Ge2Zn2STe3 in P4/mmm / HSE06 / computed band gap: 0.00 eV
Rh6IrPt in P4/mmm / PBEsol+SOC / density of states within about 0.2 eV of the Fermi level: 1.289 states/eV per atom